Computed values

We ran optB88-vdW//rev-vdW-DF2 on the reaction MoO(acac)2* → Mo(acac)2* + O* on Mo(111) (acac: acetylacetonate) (remark: the same calculation in rev-vdW-DF2 missed its lab check) and found that its activation barrier from the adsorbed reactant is 0.69 eV.
When SiBr₂* → SiBr* + Br* on Si-terminated NbSi₂(10-12) with 15.6 Si/nm² preadsorbed (lateral cell area: 1.53 nm²) is calculated with rev-vdW-DF2 (remark: this method missed its lab check on clean surfaces' barriers; the surface itself rearranges; an adsorbed state may be short-lived; the layer has a lower arrangement that the search missed; the layer is metastable), the activation barrier from the adsorbed reactant is 0.36 eV.
We ran r²SCAN molecular dynamics on the recoil ejection of OSiF3 from the surface of α-cristobalite SiO2(101) with 4.9 F per nm², then modified (O replaced by 2 F: 3.7 per nm²) (OSiF₃ with 1 O-Si bond to the surface given 13.1 eV of translational energy straight out along the normal, its O starting 2.54 Å under the highest atom, single run in a 1.63 nm² cell at 0 K) and found that its force pulling the OSiF3 back (at 134.38 fs) is 0.13 eV/Å.
When the reaction CH3CCHNCH3* → CH3NCHCCH2* + H* on Al/Cu-terminated θ-CuAl2(101) is calculated with harmonic transition-state theory on r²SCAN+rVV10//rev-vdW-DF2 (remark: the same calculation in rev-vdW-DF2 missed its lab check on barriers; the surface itself rearranges), the log10 of the forward rate constant in s⁻¹ (200 °C) is 0.7, the log10 of the forward rate constant in s⁻¹ (300 °C) is 2.9 and the log10 of the forward rate constant in s⁻¹ (400 °C) is 4.5.
When an ordered monolayer of the silanetriol C12H28O3Si (O-H* + R-Si(OH)3 → O-Si(OH)2R* + H2O, R = dodecyl) on hydroxylated rutile SnO2(110), with 4.7 terminal OH and 4.7 bridging OH per nm² (3.11 molecules per nm², 2 per cell) is calculated with optB88-vdW on rev-vdW-DF2 geometries (remark: not checked against measurements; sensitive to the slab's thickness; the silanes aren't cross-linked), the reaction energy per molecule (from the uncoated surface and the gas, negative if favourable) is -1.89 eV.
We ran DD-PBE0 on HSE06 geometries on Pt at the Ti position in rutile titanium dioxide (charge +2, spin 1, about C1 symmetry, nucleus: Ti with 6 O at 1.81 to 2.14 Å, 2.14 Å from the atom with the most spin, mean of 2 alike) (remark: hardly checked against measurements for such a metal) and found that its isotropic ⁴⁷Ti hyperfine coupling a is 1.07 MHz and its axial ⁴⁷Ti hyperfine coupling b (A∥ = a + 2b) is -0.09 MHz.
When Ni at the Al position in rhodium aluminide (Pm-3m) (Δμi ≤ 0 and vacancy E_f ≥ 0 as the only bounds on the rich limits, no limits from other compounds) is calculated with optB86b-vdW on r²SCAN geometries (remark: not checked against measurements), the solution energy (Rh-rich, Ni from bulk Ni) is -0.43 eV and the solution energy (Al-rich, Ni from bulk Ni) is 1.30 eV.
When Hf at the In position next to a native O interstitial in bixbyite indium oxide (charge 0, spin 1/2, on the In site with 6 O at a mean 2.19 Å, about C1 symmetry, nucleus: In with 6 O at 2.10 to 2.23 Å, 2.1 Å from the atom with the most spin) is calculated with r²SCAN on HSE06 geometries (remark: this charge is never the stable one; the isotropic part lacks core polarization), the isotropic ¹¹⁵In hyperfine coupling a is -60.4 MHz and the axial ¹¹⁵In hyperfine coupling b (A∥ = a + 2b) is -1.37 MHz.
We ran r²SCAN+rVV10 on a free-standing (001) film of 6 cation layers cut from polar orthorhombic (Pca21) ZrO2 (polar axis c, 1×2 cell, with 2 × (OH⁻ added on the positive face and H⁺ added on the negative face), doped with 1 Al for Zr and 1 interstitial H per 53 Å² cell, dopants in the middle layers) (remark: not checked against measurements) and found that its mean change on doping in the bond vectors of cation layer 1 (counted from the polarization's positive face) is 0.05 Å, its mean change on doping in the bond vectors of cation layer 2 (counted from the polarization's positive face) is 0.12 Å, its mean change on doping in the bond vectors of cation layer 3 (counted from the polarization's positive face) is 0.25 Å, its mean change on doping in the bond vectors of cation layer 4 (counted from the polarization's positive face) is 0.05 Å, its mean change on doping in the bond vectors of cation layer 5 (counted from the polarization's positive face) is 0.03 Å and its mean change on doping in the bond vectors of cation layer 6 (counted from the polarization's positive face) is 0.01 Å.
We ran ωB97X-D3(BJ) on an intermediate of the gas-phase ligand exchange Ir(acac)(CO)2 + GeH4 → IrH(CO)2 + GeH3OC(CH3)(CHC(CH3)(O)) (singlet, whose only reacting bonds are the old Ir-O and the new Ir-H, off the path; acac: acetylacetonate) and found that its entropy at 298 K and 1 bar relative to the separated reactants is -129.9 J/(mol K), its Ir-Ge distance (additional bond between the two reactants) is 2.46 Å, its Ir-Ge Mayer bond order (additional bond between the two reactants) is 0.79 and its total Hirshfeld charge on the first reactant's atoms is 0.13 e.
We ran ωB97M-V//ωB97X-D3(BJ) on the silyl-transfer reaction IrCl(CO)₃ + Si₂Cl₆ → Ir(SiCl₃)(CO)₃ + SiCl₄ in the gas phase (remark: not checked against measurements) and found that its transition-state enthalpy at 298 K (relative to the separated reactants, singlet path, step 1 of 2) is 99.2 kJ/mol.
When an ordered monolayer of the thiol C4H10S (R-SH → RS* + ½ H2, R = butyl) on pristine TiC(100) (coverage 5.36 molecules nm⁻², 1 per surface cell) is calculated with rev-vdW-DF2 (remark: this kind of calculation missed its lab check; such changes were mostly too negative), the change in work function on coating is -2.12 eV.
When the aqueous cleavage of the Si-Si bond of SiF3-Si(SiH3)(GeH3)2 (a cluster model of SiGe) by HF2⁻ (3 further explicit waters, etchant at 1 mol/L, associative path) is calculated with ωB97M-V/C-PCM//B3LYP-D4 (remark: this method missed its lab check), the Gibbs energy of the reactant complex relative to the separated reactants (25 °C) is 22.5 kJ/mol, the Gibbs energy of the first transition state relative to the separated reactants (Si-F forms, 25 °C) is 22.1 kJ/mol, the Gibbs energy of the first intermediate relative to the separated reactants (adduct, 25 °C) is -12.2 kJ/mol, the Gibbs energy of the second transition state relative to the separated reactants (Si-F forms and H transfer, 25 °C) is 5.7 kJ/mol, the Gibbs energy of the second intermediate relative to the separated reactants (adduct, 25 °C) is -5.3 kJ/mol and the Gibbs energy of the third intermediate relative to the separated reactants (with the bond broken and a new group on the center, 25 °C) is -2.6 kJ/mol.
When the aqueous redox pair [CeF₄(H₂O)₄] / [CeF₄(H₂O)₃]⁻ + H₂O is calculated with ωB97M-V/SMD//B3LYP-D4 with no outer waters and a literature proton hydration energy (remark: this method missed its lab check; the method's mean absolute error on like measurements is 0.49 V), the standard reduction potential vs SHE is 0.60 V.
When an O atom (bonded to 3 In and 1 Zn; 3.70 Å from the defect) at interstitial H (charge -1; as a hydroxyl; nearest metals In at 2.5 Å, In at 2.7 Å, In at 2.8 Å, In at 2.8 Å and In at 3.1 Å) in a-InZnO (In:Zn = 1:1) is calculated with DFT-r2SCAN (remark: such values missed their lab check; a learned potential made the glass; it may ionize in a larger cell; metals trap two of the electrons, and in HSE06 such forms are almost never as stable as charge +1), the quadrupole coupling C_Q of ¹⁷O is 2.86 MHz and the field-gradient asymmetry η is 0.84.
We ran DFT-HSE06 on a Cl interstitial in luzonite Ga₀.₇₅Al₀.₂₅As (P-43m) (ordered alloy) (remark: a lower state may be missing; this method missed its lab check) and found that its highest stable charge is 1 e and its lowest stable charge is -1 e.